Compound; Space group; Theory; ΔE_mix vs. R-3m CaCN2 and R-3m BaCN2 [meV/atom]
Ba2CaC3N6; C2/m; LDA; 9.062